First-principles data

AFQMC on cohesion (with the RPA's size correction) run on K3AlH6 (P21/c) finished: cohesive energy by AFQMC = 2.32 eV per atom, share of the cohesive energy that comes from correlation = 29 %